According to PBEsol+D3(BJ), Zn4SSe2Te in P3m1 (+2.4% biaxial strain in the (0001) plane) has a theoretical band gap of 0.50 eV.